DFT results

Formula	Space group	Theory	Result
tetragonal Y8InSe4	I4/m, no. 87	r2SCAN+rVV10	interband imaginary permittivity ε″ at 3 eV 7.0; interband imaginary permittivity ε″ at 5 eV 5.6
Mg3Cu8Ag	P3m1	r²SCAN	interband imaginary permittivity ε″ at 0.5 eV 108; interband imaginary permittivity ε″ at 0.75 eV 45; interband imaginary permittivity ε″ at 1 eV 25; interband imaginary permittivity ε″ at 1.25 eV 18; interband imaginary permittivity ε″ at 1.5 eV 11; interband imaginary permittivity ε″ at 2 eV 7.9
YPt2Al3	C2/m	r²SCAN	interband imaginary permittivity ε″ at 0.5 eV 112; interband imaginary permittivity ε″ at 0.75 eV 59; interband imaginary permittivity ε″ at 1 eV 39; interband imaginary permittivity ε″ at 1.25 eV 26; interband imaginary permittivity ε″ at 1.5 eV 18; interband imaginary permittivity ε″ at 2 eV 11
hexagonal Ti6InSb2	P-62m, no. 189	r²SCAN	interband imaginary permittivity ε″ at 0.5 eV 48; interband imaginary permittivity ε″ at 0.75 eV 42; interband imaginary permittivity ε″ at 1 eV 37; interband imaginary permittivity ε″ at 1.25 eV 38; interband imaginary permittivity ε″ at 1.5 eV 35; interband imaginary permittivity ε″ at 2 eV 15
monoclinic SrPdGe	P2_1/c, no. 14	r²SCAN	interband imaginary permittivity ε″ at 0.5 eV 25; interband imaginary permittivity ε″ at 0.75 eV 34; interband imaginary permittivity ε″ at 1 eV 29; interband imaginary permittivity ε″ at 1.25 eV 28; interband imaginary permittivity ε″ at 1.5 eV 21; interband imaginary permittivity ε″ at 2 eV 15
ScRhPdGa	I-4m2	r²SCAN	interband imaginary permittivity ε″ at 3 eV 13; interband imaginary permittivity ε″ at 5 eV 12
HfCu6Zn5	Cmmm	r²SCAN	interband imaginary permittivity ε″ at 0.5 eV 58; interband imaginary permittivity ε″ at 0.75 eV 47; interband imaginary permittivity ε″ at 1 eV 48; interband imaginary permittivity ε″ at 1.25 eV 40; interband imaginary permittivity ε″ at 1.5 eV 30; interband imaginary permittivity ε″ at 2 eV 28
tetragonal Zr2Fe2Rh2GaAl	P-4m2, no. 115	r²SCAN	interband imaginary permittivity ε″ at 3 eV 19; interband imaginary permittivity ε″ at 5 eV 12
orthorhombic Zr2RhPd	Pmc2_1, no. 26	r²SCAN	interband imaginary permittivity ε″ at 3 eV 16; interband imaginary permittivity ε″ at 5 eV 11
tetragonal Hf2TaAl	P4/mmm, no. 123	r²SCAN	interband imaginary permittivity ε″ at 3 eV 22; interband imaginary permittivity ε″ at 5 eV 11
monoclinic La6GeSe2S3	C2/m, no. 12	r2SCAN+rVV10	interband imaginary permittivity ε″ at 3 eV 4.5; interband imaginary permittivity ε″ at 5 eV 6.3
tetragonal Ni2IrPd	P4/mmm, no. 123	r²SCAN	interband imaginary permittivity ε″ at 3 eV 11; interband imaginary permittivity ε″ at 5 eV 4.4